## Ni2AgSn2 [I4_1/amd, no. 141]
PBE results
lattice parameter a: 4.649 Å
length of lattice vector c: 17.25 Å

## PrSCl [P4/nmm]
PBEsol results
highest spin magnetic moment among all atomic sites: 1.924 Bohr magnetons

## CdCr2GeO6 [R3, no. 146]
PBEsol+U results
magnetic moment: 0.60 μ_B/atom

## TiAlO3 [Pnma], +1.5% biaxial strain in the (001) plane
WC results
magnetic moment: 0.20 μ_B/atom

## ordered Ga2.5Al0.5NSb2 [C2, no. 5]
PET-MAD-S 1.6 (machine-learned potential) results
remark: without LO-TO splitting
ω_max(Γ): 562 1/cm

## TiPt2Se4Te2 [Cm, no. 8], on the lattice of ZrPt2Se4Te2
vdW-DF-C09 results
calculated energy gap: 0.00 eV

## NaNdO2 [R-3m]
SevenNet-l3i5 (machine-learned potential) results
remark: without LO-TO splitting
ω_max(Γ): 437 1/cm

## ordered In0.125Ga0.875Se0.875S0.125 [P3m1, no. 156], +3% biaxial strain in the (0001) plane
rev-vdW-DF2 results
volume per atom: 26.1 Å^3/atom